Calculated properties

1. Zr3PtPd2Al3 (P-62m), (10-10) facet, slab thickness = 11.9 Å: DFT-r2SCAN mean distance to the nearest neighbour 2.636 Å, distance between the film's outermost nuclei 10.39 Å, shortest distance between two atoms 2.559 Å
2. Ba2MgZn3Ga4 (P-4m2): DFT-HSE06 density of states within about 0.4 eV of the Fermi level 0.438 states/eV per atom
3. ScInW2O8 (P-3m1): CAM-B3LYP+SOC bulk modulus 30 GPa
4. MgMnAu2 (P4/mmm), Zn dopant on a Mg site, substituted fraction x = 1/8: DFT-r2SCAN substitution energy 0.75 eV